Calculated properties

Formula & Space group & Method & Remark & m$_h$* (harmonic average over directions) [m_0] \\
\hline
Mg3P2O8 & Cmce & MS-PBEl & doubtful & 2.747 \\
Na$_4$UO$_5$ & I4/m, #87 & SOGGA11 & doubtful & 5.098 \\